Computed values

Formula & Space group & Theory & Remark & Highest-frequency Γ mode without LO–TO splitting [1/cm] \\
\hline
Mg$_{4}$La$_{2}$PtAg & #38 & PET-OMat-S (machine-learned potential) & without LO-TO splitting & 246 \\
Pb$_{4}$SnS$_{3}$Se$_{2}$ & #44 & GGA-PBEsol & without LO-TO splitting & 220 \\
Hf3Se & Cmcm & PET-OMat-S (machine-learned potential) & without LO-TO splitting & 204 \\
Mg2YAu2 & I4/mmm & GGA-PBEsol & without LO-TO splitting & 334 \\
ordered Fe$_{2}$Ga$_{0.5}$Al$_{2.5}$ & #123 & GGA-PBEsol & without LO-TO splitting & 389 \\
orthorhombic gersdorffite (NiAsS) & - & PET-OMat-S (machine-learned potential) & without LO-TO splitting & 332 \\
ordered Ta$_{0.5}$Nb$_{0.5}$W$_{2}$ & #164 & GGA-PBEsol & without LO-TO splitting & 263 \\
TiRh$_{2}$Al & #139 & GGA-PBEsol & without LO-TO splitting & 329 \\
Ta$_{4}$WRu & #123 & GGA-PBEsol & without LO-TO splitting & 206 \\
Sc$_{2}$Se$_{3}$ & #164 & PET-OMAD-S+D3(BJ) (machine-learned potential) & without LO-TO splitting & 299 \\
Ca6SeTe5 & C2/m & MACE-MPA-0 (machine-learned potential) & without LO-TO splitting & 209 \\
AgCuF$_{6}$ & #148 & SevenNet-0+D3(BJ) (machine-learned potential) & without LO-TO splitting & 397 \\
Au6Zn8Ga & R-3 & GGA-PBEsol & without LO-TO splitting & 205 \\
InGaBSb3 & Imm2 & GGA-PBEsol & without LO-TO splitting & 475 \\
MgCrO$_{3}$ & #148 & MACE-MPA-0 (machine-learned potential) & without LO-TO splitting & 595 \\
Mn$_{2}$Co$_{3}$Si & #65 & PET-OMat-S (machine-learned potential) & without LO-TO splitting & 353 \\
CaGeSeO$_{6}$ & #149 & MACE-MPA-0 (machine-learned potential) & without LO-TO splitting & 679 \\
BaScTe$_{3}$ & #12 & PET-OMAD-S+D3(BJ) (machine-learned potential) & without LO-TO splitting & 245 \\
Ti$_{2}$Co$_{3}$Ga & #164 & GGA-PBEsol & without LO-TO splitting & 297 \\
CaZnIn & P-62m & GGA-PBEsol & without LO-TO splitting & 204 \\
BaAgBiTe3 & P21/m & PET-OMat-S+D3(BJ) (machine-learned potential) & without LO-TO splitting & 126 \\
TaNiCu & #187 & GGA-PBEsol & without LO-TO splitting & 285 \\
V$_{4}$Al$_{3}$ & #139 & GGA-PBEsol & without LO-TO splitting & 382 \\
MoGaO$_{4}$ & #109 & GGA-PBEsol & without LO-TO splitting & 722 \\